First-principles data

* orthorhombic BaLaAgSe3 (Cmcm, #63), electrons: HSE06+SOC maximum PF/τ at 300 K 3.8 ×10¹⁰ W/(m K² s), maximum PF/τ at 600 K 11 ×10¹⁰ W/(m K² s), maximum PF/τ at 900 K 19 ×10¹⁰ W/(m K² s)